First-principles data

1. silicon, Al on a lattice site, -1 charge state, Td symmetry: r2SCAN meta-GGA average Al–Si bond length (4 bonds of the defect Al, 64-site supercell, single k-point) 2.410 Å, total spin moment m_spin 0 μB